Simulation summary

| compound | space group | theory | theoretical density [g/cm³] |
|---|---|---|---|
| Sr16Ca7TiGeW7O48 | P1 | r²SCANh | 5.83 |